Computed values

When an orthorhombic perovskite yttrium cobaltite(0 0 1) slab (NM calculation) is calculated with r2SCAN+rVV10, the surface energy is 2.07 J/m². When an AlTi3O(1 3 0) slab (space group #63) is calculated with r²SCAN, the surface energy is 1.81 J/m². When the (10-14) surface of Dy5Se4 (space group R-3m) is calculated with r2SCAN+rVV10, the surface energy is 0.99 J/m². We ran r2SCAN+rVV10 on a Ti6Ge5(0 0 1) slab (space group #72) and found that its surface energy is 1.94 J/m². We ran r²SCAN on a RuHoSi2(1 0 0) slab (space group #11) and found that its surface energy is 1.54 J/m². We ran r2SCAN+rVV10 on a Hg12Mg3CuS16(2 1 1) slab (space group #217) and found that its surface energy is 0.44 J/m². We ran r²SCAN on the (510) surface of CuZn3InS5 (space group C2221) and found that its surface energy is 0.54 J/m². When an Ag2Th(10-11) slab (space group #191) is calculated with r2SCAN+rVV10, the surface energy is 1.39 J/m². We ran r2SCAN+rVV10 on the (1-11) surface of Ga8P8TeSe31 (space group P1) and found that its surface energy is 0.18 J/m². When the (112) surface of RuNbO4 (space group I41md) is calculated with r2SCAN+rVV10, the surface energy is 1.74 J/m². When an IrMnY(1 0 1) slab (space group #74) is calculated with r²SCAN, the surface energy is 1.70 J/m². We ran PBEsol on the (101) surface of CaRhBi (space group Pnma) and found that its surface energy is 0.81 J/m². We ran r²SCAN on an InZnAsSe(01-18) slab (space group #160) and found that its surface energy is 0.47 J/m². When the (001) surface of Fe2NiB (space group Pnma) is calculated with r²SCAN, the surface energy is 2.45 J/m². We ran r²SCAN on a rhombohedral lanthanum tungsten nitride(02-21) slab and found that its surface energy is 1.46 J/m². When a BeCu2SiTe4(1 0 0) slab (space group #82) is calculated with r2SCAN+rVV10, the surface energy is 0.79 J/m².